According to r²SCAN, the Σ67 (337)[1-10] symmetric tilt grain boundary in diamond-cubic Si (remark: from thin grains and few k-points, so it can be tenths of an eV off; a lower structure may exist; may depend on the cell's size) has a highest occupied level vs. bulk VBM of -0.15 eV and a lowest empty level relative to the bulk CBM of 0.02 eV.